{"formula": "reaction Rh(MeCp)* + O* → Rh* + cyclo[C(CH3)(O)CHCHCHCH]* on Rh(100)", "xc": "r2SCAN+rVV10//rev-vdW-DF2", "remark": "this method puts whole depositions too far uphill; a ligand is bound by another atom than usual; an adsorbate's ring lies on the surface, and has nearly left its metal", "reaction energy (each species adsorbed separately) [eV]": 0.69}
{"formula": "otherwise saturated H/Si(110) surface", "case": "reaction AsH2* + H* → AsH* + H2(g) (elimination from an adsorbed fragment; the group's H leaves with the other site's H) at two bonded surface atoms (Ge-AsH2 and Ge-H), A_cell = 1.25 nm²", "xc": "r2SCAN+rVV10", "remark": "not checked against measurements", "reaction energy (to the separated products, at the best site found) [eV]": 1.28}